First-principles data

AuMnNbS4 [P4/nmm] | r2SCAN+rVV10 | max. atomic moment: 3.71 μ_B | volume magnetization μ0M: 0.01 T | unsigned degree of spin polarisation at EF: 8 % | E(lowest non-FM order) − E(FM): -28 meV per magnetic atom
Nb2OTe2 [P2/m] | r2SCAN+rVV10 | max. atomic moment: 0.03 μ_B | volume magnetization μ0M: 0.01 T | unsigned degree of spin polarisation at EF: 3 %
Mn2RhGe [I-4m2] | DFT-r2SCAN | max. atomic moment: 3.70 μ_B | volume magnetization μ0M: 0.00 T | unsigned degree of spin polarisation at EF: 0.00 % | E(lowest non-FM order) − E(FM): -217 meV per magnetic atom
ZrRu2O6 [P42/mnm] | DFT-r2SCAN | max. atomic moment: 1.00 μ_B | volume magnetization μ0M: 0.00 T | E(lowest non-FM order) − E(FM): -163 meV per magnetic atom
C2MnO6Sr [P2_1/m] | r2SCAN+U | max. atomic moment: 4.28 μ_B | volume magnetization μ0M: 0.00 T | E(lowest non-FM order) − E(FM): -6 meV per magnetic atom
Be3FePd2 [P4/mmm] | DFT (LDA) (remark: the magnetic order is undecided) | max. atomic moment: 1.05 μ_B | volume magnetization μ0M: 0.00 T | unsigned degree of spin polarisation at EF: 0.00 % | E(lowest non-FM order) − E(FM): -2 meV per magnetic atom
GaIr3Mn4 [I-4m2] | DFT-r2SCAN | max. atomic moment: 3.69 μ_B | volume magnetization μ0M: 0.00 T | unsigned degree of spin polarisation at EF: 0.00 % | E(lowest non-FM order) − E(FM): -240 meV per magnetic atom
Fe6LiMg7Te14 [P-3] | DFT-r2SCAN (remark: the magnetic order is undecided) | max. atomic moment: 3.47 μ_B | volume magnetization μ0M: 0.00 T | unsigned degree of spin polarisation at EF: 2 % | E(lowest non-FM order) − E(FM): -38 meV per magnetic atom
MnRu2Se5 [Pca2_1] | r2SCAN+rVV10 | max. atomic moment: 4.13 μ_B | volume magnetization μ0M: 0.00 T | E(lowest non-FM order) − E(FM): -131 meV per magnetic atom
Cu2FNbO4 [Pnnm] | DFT-r2SCAN | max. atomic moment: 0.67 μ_B | volume magnetization μ0M: 0.00 T | E(lowest non-FM order) − E(FM): -29 meV per magnetic atom
FeGeScSe5 [P-1] | r2SCAN+rVV10 | max. atomic moment: 3.41 μ_B | E(lowest non-FM order) − E(FM): -284 meV per magnetic atom
CuFeO5Rh2 [P-6m2] | r2SCANh | max. atomic moment: 3.66 μ_B | volume magnetization μ0M: 0.00 T | E(lowest non-FM order) − E(FM): -328 meV per magnetic atom
CrTe4V [Pnma] | r2SCAN+rVV10 | max. atomic moment: 3.20 μ_B | volume magnetization μ0M: 0.00 T | E(lowest non-FM order) − E(FM): -43 meV per magnetic atom
FeIrMn [Imm2] | DFT-r2SCAN | max. atomic moment: 3.64 μ_B | volume magnetization μ0M: 0.10 T | unsigned degree of spin polarisation at EF: 4 % | E(lowest non-FM order) − E(FM): -273 meV per magnetic atom
ZrV2O5 [Cmcm] | DFT-HSE06 | max. atomic moment: 1.50 μ_B | volume magnetization μ0M: 0.00 T | E(lowest non-FM order) − E(FM): -16 meV per magnetic atom
Mn3Ni4Sc20 [Amm2] | DFT-r2SCAN (remark: the magnetic order is undecided) | max. atomic moment: 3.87 μ_B | volume magnetization μ0M: 0.00 T | unsigned degree of spin polarisation at EF: 0.00 % | E(lowest non-FM order) − E(FM): -73.1 meV per magnetic atom